Within ωB97M-V/C-PCM//B3LYP-D4, the wet-etch reaction in which aqueous NH2O⁻ breaks the Si-Si bond of silicon modeled as a SiHF2-SiH3 cluster (plus 3 explicit H2O, etchant conc. 1 M, proceeding associatively) (remark: this method missed its lab check) is found to have a Gibbs energy of the first intermediate relative to the separated reactants (adduct, 25 °C) of -66.6 kJ/mol, a Gibbs energy of the second intermediate relative to the separated reactants (adduct, 25 °C) of -24.6 kJ/mol, a Gibbs energy of the third intermediate relative to the separated reactants (adduct, 25 °C) of -42.6 kJ/mol, a Gibbs energy of the fourth transition state relative to the separated reactants (Si-Si breaks, 25 °C) of -32.4 kJ/mol, a Gibbs energy of the fourth intermediate relative to the separated reactants (with the bond broken and a new group on the center, 25 °C) of -70.7 kJ/mol and a Gibbs energy of the fifth transition state relative to the separated reactants (H transfer, 25 °C) of -66.5 kJ/mol. the aqueous cleavage of the Si-Si bond of Si(SiH3)(SnH3)(OH)-SiH3 (a cluster model of SiGeSn) by HF2⁻ (3 further explicit waters, etchant at 1 mol/L, associative path) was studied in PBE0-D3(BJ)/SMD//B3LYP-D4 (remark: this method missed its lab check), where its Gibbs energy of the first intermediate relative to the separated reactants (adduct, 25 °C) equals 27.6 kJ/mol, its Gibbs energy of the second intermediate relative to the separated reactants (with the bond broken and a new group on the center, 25 °C) equals 75.7 kJ/mol, its Gibbs energy of the third transition state relative to the separated reactants (H transfer, 25 °C) equals 75.8 kJ/mol and its Gibbs energy of the product complex relative to the separated reactants (25 °C) equals -58.0 kJ/mol. the aqueous cleavage of the Ge-O bond of GeF3-OSi(OH)3 (a cluster model of a silicate of Ge) by HF2⁻ (3 further explicit waters, etchant at 1 mol/L, associative path) was studied in ωB97M-V/C-PCM//B3LYP-D4 (remark: this method missed its lab check), where its Gibbs energy of the first intermediate relative to the separated reactants (adduct, 25 °C) equals -65.4 kJ/mol, its Gibbs energy of the second transition state relative to the separated reactants (Ge-O forms, 25 °C) equals -53.0 kJ/mol, its Gibbs energy of the second intermediate relative to the separated reactants (adduct, 25 °C) equals -84.6 kJ/mol, its Gibbs energy of the third transition state relative to the separated reactants (3 H transfers, 25 °C) equals -67.8 kJ/mol, its Gibbs energy of the third intermediate relative to the separated reactants (adduct, 25 °C) equals -75.3 kJ/mol and its Gibbs energy of the fourth transition state relative to the separated reactants (Ge-O breaks, 25 °C) equals -50.4 kJ/mol. Within DLPNO-CCSD(T)/CBS//B3LYP-D4 plus ωB97M-V/SMD solvation, the aqueous In(OH)2(H2O)-PH2 + HBr reaction (In–P cleavage, InP cluster model) (extra explicit H2O: 3, etchant: 1 mol/L, preassociated, pathway: metal binds incoming ligand first) (remark: this method missed its lab check; includes the metal's uptake of water; the metal may hold too few waters) is found to have a Gibbs energy of the first intermediate relative to the separated reactants (with the bond whole and a new group other than water on the metal, 25 °C) of -72.4 kJ/mol, a Gibbs energy of the second transition state relative to the separated reactants (3 H transfers, 25 °C) of 21.3 kJ/mol and a Gibbs energy of the second intermediate relative to the separated reactants (with the bond whole and a new group other than water on the metal, 25 °C) of -37.8 kJ/mol. Within PBE0-D3(BJ)/SMD//B3LYP-D4, the aqueous Si(OH)F2-OSiH3 + H3PO4 reaction (Si–O cleavage, SiO2 cluster model) (plus 3 explicit H2O, etchant conc. 1 M, proceeding associatively) (remark: this method missed its lab check) is found to have a Gibbs energy of the first intermediate relative to the separated reactants (adduct, 25 °C) of 19.1 kJ/mol and a Gibbs energy of the product complex relative to the separated reactants (25 °C) of 19.2 kJ/mol. the aqueous cleavage of the Si-Si bond of SiF3-SiH2CH3 (a cluster model of carbon-doped silicon) by F⁻ (plus 3 explicit H2O, etchant conc. 1 M, proceeding associatively) was studied in PBE0-D3(BJ)/SMD//B3LYP-D4 (remark: this method missed its lab check), where its Gibbs energy of the first intermediate relative to the separated reactants (adduct, 25 °C) equals -10.8 kJ/mol, its Gibbs energy of the second transition state relative to the separated reactants (Si-O forms, 25 °C) equals 17.9 kJ/mol, its Gibbs energy of the second intermediate relative to the separated reactants (adduct, 25 °C) equals 14.1 kJ/mol, its Gibbs energy of the third transition state relative to the separated reactants (Si-Si breaks and H transfer, 25 °C) equals 87.2 kJ/mol and its Gibbs energy of the product complex relative to the separated reactants (25 °C) equals -110.0 kJ/mol.